We ran r2SCAN+rVV10 on the reaction O-Sb(OEt)2* → O-Sb(OH)(OEt)* + CH2=CH2 (alkene elimination; following O-H* + Sb(OEt)3 → O-Sb(OEt)2* + EtOH; the grafted Sb is bonded to one O of the surface) on α-cristobalite SiO$_2$(101) surface with a single-silanol density of 4.9 nm⁻² (surface supercell of 1.63 nm²) and found that its length of the new O-H bond in the product (shorter of two) is 0.96 Å and its length of the new O-H bond in the product (longer of two) is 0.97 Å.